Computed values

Crystal  Symmetry  Case  Method  Remark  Result  expt.
BaFe2TiO6  R3  -1% uniaxial strain along [0001]  SCAN  -  directionally averaged hole effective mass (harmonic mean) 1.803 m_e; maximum site-projected spin moment 3.956 μ_B  -
MoS$_{2}$  -  sheet, in-plane strain: +4.5%, biaxial  DFT-LDA  -  directionally averaged hole effective mass (harmonic mean) 1.717 m_e; energy relative to the unstrained structure 57.02 meV atom⁻¹; mean in-plane 2D stress (positive = tensile) 6.847 N/m  -
Ge4S2SeTe  Pm  +3% biaxial strain in the (001) plane  rev-vdW-DF2  -  directionally averaged hole effective mass (harmonic mean) 0.562 m_e; energy relative to the unstrained structure 9.670 meV atom⁻¹; average of the two in-plane principal stresses (tension taken as positive) 2.067 GPa  -
Se$_{3}$Cl$_{2}$  P2$_{1}$/c  uniaxial strain ε = -2.4% along [100]  PBE+D3(BJ)  doubtful  directionally averaged hole effective mass (harmonic mean) 1.784 m_e  -
WMoO$_{6}$  Imma  -  r²SCAN  doubtful  directionally averaged hole effective mass (harmonic mean) 1.601 m_e  -
WMoS$_{3}$Se  P3m1  biaxial ε$_{∥}$ = -2%, (0001) plane  rev-vdW-DF2  -  directionally averaged hole effective mass (harmonic mean) 0.847 m_e  -
InAl3B2N6  P3m1  -  GGA-PBE  -  directionally averaged hole effective mass (harmonic mean) 0.730 m_e  -
CdGeBr$_{6}$  R3  -  DFT-LDA  -  directionally averaged hole effective mass (harmonic mean) 1.009 m_e  -
CdSnO$_{2}$  P2$_{1}$/m  P = 8 GPa  r²SCAN  doubtful: the gap is so narrow that the bands may be inverted  directionally averaged hole effective mass (harmonic mean) 0.608 m_e  -
Al3BiLa2O9  Cmmm  -  GGA-PBE  doubtful  directionally averaged hole effective mass (harmonic mean) 1.320 m_e  -
GeSi7  R3m  -  GGA-PBEsol  -  directionally averaged hole effective mass (harmonic mean) 0.200 m_e  -
h-BN  P63/mmc  -1.5% biaxial strain in the (0001) plane  rev-vdW-DF2  doubtful  directionally averaged hole effective mass (harmonic mean) 0.953 m_e  -
W2MoO9  Cmmm  -  GGA-PBEsol  doubtful: the gap is so narrow that the bands may be inverted  directionally averaged hole effective mass (harmonic mean) 1.843 m_e  -
Mg2CdZnO4  P4/mmm  -  r²SCAN  -  directionally averaged hole effective mass (harmonic mean) 0.676 m_e; shear modulus (VRH average) 85.78 GPa; Young's modulus E in the Hill approximation 219.3 GPa; elastic constant C$_{11}$ 260.0 GPa; elastic constant C$_{12}$ 119.3 GPa  -
Ca$_{3}$Zn$_{2}$CdS$_{3}$Se$_{3}$  P31m  -  GGA-PBEsol  doubtful  directionally averaged hole effective mass (harmonic mean) 0.342 m_e  -
Ga$_{2}$SeS  P$\bar{6}$m2  uniaxial strain ε = -2% along [1$\bar{1}$00]  revPBE+D3(BJ)  -  directionally averaged hole effective mass (harmonic mean) 0.336 m_e  -
γ-CuBr  -  biaxial ε$_{∥}$ = +2%, (111) plane  GGA-PBEsol  -  directionally averaged hole effective mass (harmonic mean) 0.356 m_e; energy relative to the unstrained structure 3.503 meV atom⁻¹; average of the two in-plane principal stresses (tension taken as positive) 1.544 GPa  unstrained CuBr (F-43m): hole mass = 1.4 m_e (weighted average)
SnSi$_{5}$C$_{6}$  C2  P = 10 GPa  GGA-PBE  -  directionally averaged hole effective mass (harmonic mean) 0.550 m_e  -
ZrTi3O8  Cm  -3% biaxial strain in the (010) plane  GGA-PBEsol  -  directionally averaged hole effective mass (harmonic mean) 2.362 m_e; energy relative to the unstrained structure 23.57 meV atom⁻¹; average of the two in-plane principal stresses (tension taken as positive) -10.93 GPa  -
Sn$_{2}$HfGeSi$_{2}$N$_{8}$  Pm  biaxial ε$_{∥}$ = -0.8%, (001) plane  DFT-LDA  doubtful  directionally averaged hole effective mass (harmonic mean) 1.302 m_e  -
SiSn  R3m  -  GGA-PBEsol  -  directionally averaged hole effective mass (harmonic mean) 0.094 m_e  -
LaNbO$_{4}$  P$\bar{4}$m2  -  GGA-PBEsol  -  directionally averaged hole effective mass (harmonic mean) 7.240 m_e  -
MgCd$_{3}$F$_{8}$  Immm  -  GGA-PBE  doubtful  directionally averaged hole effective mass (harmonic mean) 1.876 m_e  -
α-Si$_{3}$N$_{4}$  P31c  -  GFN1-xTB (tight binding)  -  directionally averaged hole effective mass (harmonic mean) 2.397 m_e  -